Task: estimate the r2SCAN with semicore states result for an In atom (bonded to 6 O at 2.10 to 2.34 Å) in a-InGaZnO4 cooled at a rate of 3 × 10¹² K/s (quenched structure 7, no defects) (remark: such values missed their lab check, which had only other elements; a learned potential made the glass; the sign means little, as η is near 1).
Answer: quadrupole coupling constant C_Q of ¹¹⁵In 193 MHz